Ti6Sn2O (Fm-3m), neutral Ti interstitial, 36-atom cell; LDA; D(E) averaged from about 0.4 eV below to about 0.4 eV above EF: 1.039 states/eV per atom
ordered In0.5Ga1.5Se2Te (Cm); vdW-DF2 (remark: doubtful: it includes the strain energy of another functional's geometry); E_f: -0.40 eV atom⁻¹
ordered GaTe0.375Se0.5S0.125 (P1), phosphorus at the selenium position (site 3 of 4), on 1 of 8 sublattice sites; LDA (remark: doubtful); net magnetic moment of the simulation cell (spin only): 0.000 μ_B; largest local magnetic moment (spin contribution): 0.000 μ_B
O4TiZn2 (Fd-3m), aluminum at the zinc position, on 1 of 8 sublattice sites; GGA-PBEsol; net magnetic moment of the simulation cell (spin only): 1 μ_B; largest local magnetic moment (spin contribution): 0.209 μ_B
InMgZn (P-6m2), (11-20) surface, 6.9-Å-thick slab; r²SCAN; E_surf: 0.66 J m⁻²
Mo4Zr, (100) slab, ~7 Å thick ({210} of the parent cubic lattice), outermost Mo replaced by Cr; r²SCAN; work function: 4.46 eV
RhTi2 (I4/mmm), niobium at the titanium position, 5.56% Nb-doped; r²SCAN; a-axis length: 3.054 Å; c-axis lattice parameter: 9.835 Å; ⟨d⟩ from the doped site to its 14 NNs: 2.906 Å; ΔV/V (per-atom volumes): 0.540 %
Zr2TiCu (P4/mmm), (110) surface, 4.3 Å film; GGA-PBEsol; E_surf: 1.66 J m⁻²
InAl2PSb2 (P3m1), neutral Al-on-Sb antisite (next to 1 Al and 3 In), 54-atom cell; r²SCAN; average outward breathing displacement of the defect's nearest neighbours: -0.140 Å; displacement d_max of the most displaced host atom: 0.259 Å
CaH2O2 (P-3m1); HSE; theoretical maximum bandgap in the neighbourhood of the Fermi energy: 6.028 eV; theoretical occupied-unoccupied gap: 6.028 eV
Te3Ti2 (R-3), neutral antisite tellurium on the titanium sublattice (7-fold site), 30 atoms per supercell; HISS; D(E) averaged from about 0.4 eV below to about 0.4 eV above EF: 0.505 states/eV per atom
AlIn2 (C2/c), germanium at the aluminum position, on 1 of 8 sublattice sites; GGA-PBEsol (remark: doubtful); substitution energy E_sub: 0.12 eV
Al2SSeTe (Cc); WC; E_f: -0.78 eV atom⁻¹
Ag2S4SnTi (Pmn2_1); GGA-PBEsol (remark: without LO-TO splitting); maximum zone-center phonon frequency (no LO-TO splitting): 428 cm^-1
HKSn (P2_1/m); r2SCAN+SOC; theoretical min. direct gap: 0.640 eV
ordered GeS0.25Se0.75 (P2_1/m), two-dimensional crystal, 1L; LDA; E_vac − E_CBM: 3.72 eV
Sr3MgIn2, (110) film, about 9 Å thick, with Cd for the outermost In; r²SCAN; work function: 2.91 eV
HfMgSc (P4/nmm); HSE (remark: doubtful: it includes the strain energy of another functional's geometry); E_f: -0.01 eV atom⁻¹
AuC2SnZr4 (P-6m2), palladium at the gold position, on 1 of 4 sublattice sites; r²SCAN; a-axis length: 3.353 Å; c-axis lattice parameter: 14.34 Å; ⟨d⟩ from the doped site to its 6 NNs: 2.927 Å; ΔV/V (per-atom volumes): -0.560 %
Mn4NbP2 (P4_2/mnm); r²SCAN; volume per atom: 11.6 Å3/atom
HfMn2O8W (Cmmm); PBEsol+SOC (remark: not the ground state); magnetic moment per atom: 0.67 μB per atom
α-N5P3 (C2/c); r2SCAN0; theoretical maximum bandgap in the neighbourhood of the Fermi energy: 6.151 eV; theoretical occupied-unoccupied gap: 6.151 eV [measured: N5P3 (amorphous): optical gap = 5.1 eV (film, approximate value)]
C6Ta3WZr2 (P-3m1), neutral oxygen in an interstitial position, 36 atoms per supercell; AM05; D(E) averaged from about 0.4 eV below to about 0.4 eV above EF: 0.310 states/eV per atom
GaGePt2Y (P4/nmm), (100) surface, 4.1-Å-thick slab; HISS; D(E) averaged from about 0.2 eV below to about 0.2 eV above EF: 0.400 states/eV per atom